{"formula": "rhombohedral ordered CsMg0.5Cd0.5Br3", "sg": "R-3m", "xc": "r2SCAN+rVV10", "basal-plane hole effective mass [m₀]": 2.1, "hole mass parallel to the c-axis [m₀]": 5.2}
{"formula": "Ag2P2O7", "sg": "C2/c", "xc": "DFT (r2SCAN)", "m_h at 20° to the (001) plane normal [m₀]": 1.8, "hole effective mass along b [m₀]": 3.4, "hole eff. mass (20° from a) [m₀]": 3.8}
{"formula": "monoclinic GdRhCl6", "sg": "C2", "xc": "r2SCAN+rVV10", "m_h at 4° to [001] [m₀]": 1.8, "m* of holes at 4° from the normal to (100) [m₀]": 2.5, "hole effective mass along b [m₀]": 36}
{"formula": "orthorhombic AmBO3", "sg": "Pnma", "xc": "DFT (r2SCAN)", "hole mass parallel to the c-axis [m₀]": 38, "hole effective mass along b [m₀]": 42}
{"formula": "monoclinic BiHgSbS4", "sg": "C2/m", "xc": "r2SCAN+rVV10", "hole effective mass along the a axis [m₀]": 0.37, "hole effective mass along b [m₀]": 0.45, "m_h* (⊥ ab plane) [m₀]": 2.7}
{"formula": "monoclinic KMg6(P3O10)(P2O7)2", "sg": "P21/m", "xc": "DFT (r2SCAN)", "m* of holes at 7° from the normal to (100) [m₀]": 4.7, "m_h at 7° to [001] [m₀]": 8.6, "hole effective mass along b [m₀]": 28}
{"formula": "C12H32N2O20P4Sn6", "sg": "P-1", "xc": "r2SCAN+rVV10", "hole eff. mass (4° from a) [m₀]": 3.3, "hole effective mass m_h* at 15° to the [01−1] axis [m₀]": 20}
{"formula": "trigonal Rb2Pb2Ti2O7", "sg": "P-3m1", "xc": "DFT (r2SCAN)", "basal-plane hole effective mass [m₀]": 1.8, "hole mass parallel to the c-axis [m₀]": 1.2}